Relaxed structures from a DFT study of an α-In2Se3-type monolayer of In2Se3; at +2% biaxial strain

They can include metastable forms, forms that only their symmetry keeps from distorting, and reference structures, such as a clean host or a free molecule. Many lattices were held, and may come from another functional.

A free-standing sheet (2 In and 3 Se atoms), relaxed in r2SCAN+rVV10:
5
Lattice="3.5608 -2.0558 0 3.5608 2.0558 0 0 0 21" pbc="T T F"
Se 5.829 0.019 7.339
In 1.062 -0.04 8.59
Se 2.94 0.222 10.5
In 5.788 -0.077 12.41
Se 0.999 -0.123 13.661

A free-standing sheet (2 In and 3 Se atoms), relaxed in r2SCAN:
5
Lattice="3.5802 -2.067 0 3.5802 2.067 0 0 0 21" pbc="T T F"
Se 5.899 0.064 7.325
In 1.1 0.004 8.565
Se 2.926 0.24 10.5
In 5.798 -0.128 12.435
Se 0.984 -0.18 13.675

A free-standing sheet (2 In and 3 Se atoms), relaxed in PBEsol:
5
Lattice="3.5543 -2.0521 0 3.5543 2.0521 0 0 0 21" pbc="T T F"
Se 5.799 -0.003 7.36
In 1.042 -0.062 8.616
Se 2.952 0.211 10.5
In 5.787 -0.05 12.384
Se 1.007 -0.095 13.64

A free-standing sheet (2 In and 3 Se atoms), relaxed in PBEsol while held at one point of the path of reversal:
5
Lattice="3.5543 -2.0521 0 3.5543 2.0521 0 0 0 21" pbc="T T F"
Se 5.799 -0.003 7.364
In 1.041 -0.062 8.621
Se 2.951 0.211 10.504
In 5.787 -0.051 12.389
Se 1.007 -0.095 13.645

A free-standing sheet (2 In and 3 Se atoms), relaxed in LDA:
5
Lattice="3.5195 -2.032 0 3.5195 2.032 0 0 0 21" pbc="T T F"
Se 5.731 -0.013 7.388
In 1.023 -0.068 8.639
Se 2.939 0.2 10.5
In 5.732 -0.039 12.361
Se 1 -0.08 13.612

A free-standing sheet (2 In and 3 Se atoms), relaxed in LDA while held at one point of the path of reversal:
5
Lattice="3.5195 -2.032 0 3.5195 2.032 0 0 0 21" pbc="T T F"
Se 5.731 -0.014 7.393
In 1.022 -0.068 8.644
Se 2.939 0.2 10.504
In 5.732 -0.039 12.366
Se 1 -0.079 13.617
